According to HSE06//r2SCAN+rVV10, the removal of one surface atom as Ge(g) on Ge(111):H (1 ML H on the top Ge atoms) after adsorption of 0.8 O per nm² (A = 1.25 nm² per surface cell) (remark: not checked against measurements; an upper bound) has a removal energy of the most easily removed site found, with surface species providing any ligands of 5.85 eV. According to r2SCAN, an O atom (bonded to 1 Ga and 3 Zn; 3.00 Å from the defect) at an O vacancy holding one H (charge -1; as H on metal; the missing O was bonded to 2 Ga and 1 Zn; nearest metals Ga at 1.4 Å, Ga at 1.6 Å, Zn at 1.7 Å, Zn at 3.2 Å and Zn at 3.3 Å) in amorphous gallium zinc oxide with an atomic Ga:Zn ratio of 1:5 (remark: not checked against measurements; a learned potential made the glass; it may ionize in a larger cell; metals trap two of the electrons, and in HSE06 such forms are almost never as stable as charge +1; without the cell's charged background, about 0.2 eV higher per unit of positive charge; with the core hole its sign may differ) has an O 1s binding energy shift in the initial-state approximation, relative to the O mean in the pristine film of -0.03 eV and an initial-state oxygen 1s core-electron binding energy minus that of the same atom without the defect of -0.28 eV. According to HSE06-D3(BJ)//r2SCAN+rVV10, the reaction N-H* + WF6 → N-WF5* + HF (first ligand exchange) on GaN(101̄0) slab whose top Ga atoms each carry one NH₂ and whose top N atoms each carry one H (lateral cell size 0.99 nm²) has a theoretical thin-slab Eg including surface states prior to reaction of 3.57 eV, an energy of the slab's highest occupied state with respect to vacuum prior to reaction of -5.72 eV and an energy of the slab's lowest unoccupied state relative to the vacuum level before reaction of -2.15 eV. According to HSE06-D3(BJ)//r2SCAN+rVV10 with a CCSD(T) cluster correction, the etch step (*O)2SiF2 + SF4(g) → (*O)SiF3 + *OSF3 (SF4 breaking the Si-O back bond; once the site has reacted with 1 HF) on amorphous SiO2 with 4.1 OH per nm² (at the Si that starts bonded to F at 1.57, F at 1.58, O at 1.59 and O at 1.61 Å, whose 1.61 Å bond breaks, 1.45 nm² cell) (remark: not checked against measurements; one patch of a glass that a learned potential made; one site of one small amorphous model; the surface is metastable, as it has a lower form) has an adsorption energy E_ads before reaction (negative = exothermic) of -0.57 eV and a reaction energy ΔEr (product relative to isolated reactants) of -0.32 eV. At the PBEsol on rescaled r2SCAN geometries level, an isolated [110] wire in vacuum, 2.15 nm in diameter, of cubic Ir in #225 (69 atoms in one repeat length) (remark: this method missed its lab check on elements' work functions) shows a work function Φ of 5.48 eV. According to RPBE//r2SCAN+rVV10, the ligand transfer F* + SiCl2(CH3)2 → Cl* + SiFCl(CH3)2, which hands Cl to a top Ga atom (originally bonded to 3 F and 2 O) on fluorinated β-Ga2O3(010), with 11.6 F per nm² (1.37 nm² cell) (remark: r2SCAN+rVV10 missed its lab check on barriers; the surface is metastable, as it has a lower form) has an energy barrier from the adsorbed state of 0.46 eV, a transition-state energy vs. reactants at infinite separation of 0.73 eV and an Ea,rev (from the adsorbed products) of 0.70 eV. At the DD-RSH-CAM level, Cd on Al's site in MgAl2O4 spinel in Fd-3m (remark: a lower state may be missing; the host's gap may be too wide; this method missed its lab check) shows a donor level (+/0) above Ev of 2.15 eV, a donor level (+/0) below Ec of 7.08 eV, an acceptor level (0/−) above Ev of 2.54 eV and an acceptor level (0/−) below Ec of 6.70 eV. According to DD-PBE0 on HSE06 geometries, an Y-on-Ge substitution neighboring a P-on-Ge substitution in α-quartz GeO₂ in #152 (charge +1, spin 1/2, about C1 symmetry, nucleus: O with 1 Ge at 1.81 Å and 1 Y at 2.48 Å, with the most spin) (remark: a lower, rearranged state exists) has an isotropic ¹⁷O hyperfine constant A_iso of -52.3 MHz, an electron–nuclear dipolar coupling constant T for ¹⁷O (A∥ = A_iso + 2T) of -138 MHz, a ¹⁷O CQ of -14.7 MHz and a net unpaired spin inside the atomic Voronoi polyhedron of 0.955 electrons. According to RPBE//rev-vdW-DF2, CH2CH2OH adsorbed on Ru(0001) precovered with 1.3 hfac per nm² (1.59 nm² cell, hfac: hexafluoroacetylacetonate) (remark: the same calculation in rev-vdW-DF2 missed its lab check on clean surfaces) has a formation energy taking CH₄(g), H₂O(g) and H₂(g) as reference states of 2.29 eV. According to r2SCAN, the Ti vacancy on Si/Ti-terminated C54 TiSi2(100) (ideal bulk-terminated cut, axes labelled a < b < c) (remark: not checked against measurements; a lower path may exist; may depend on the cell's size; may not be converged with the cell's size; this ideal face wouldn't be stable in equilibrium) has a Vineyard attempt frequency along [01̄1] of 5.6 THz and a modulus of the imaginary normal-mode frequency at the saddle-point configuration, jump along [01̄1] of 2.2 THz. According to r2SCAN, an O atom (bonded to 1 Ga and 2 Zn; 3.71 Å from the defect) at an O vacancy (charge 0; the missing O was bonded to 2 Ga and 1 Zn; nearest metals Zn at 1.3 Å, Ga at 1.6 Å, Ga at 2.8 Å, Ga at 3.2 Å and Ga at 3.5 Å) in amorphous Ga-Zn oxide (Ga:Zn = 2:1) (remark: not checked against measurements; a learned potential made the glass; includes a lasting rearrangement of the glass; with the core hole its sign may differ) has an O 1s binding energy shift in the initial-state approximation, relative to the O mean in the pristine film of -1.12 eV and an initial-state oxygen 1s core-electron binding energy minus that of the same atom without the defect of 0.25 eV. According to r2SCAN + T-matrix and Boltzmann transport, substitutional Bi in diamond (C) (charge state q = 0, spin S = 1/2, defect density 1×10²⁰ cm⁻³) (remark: this method missed its lab check; leaves out scattering by the defect's spin or reorientation) has a LTC at 300 K with the defect modelled solely by its mass difference ΔM of 488 W/(m K) and a LTC at 300 K with the defect modelled solely by changes in interatomic force constants of 555 W/(m K).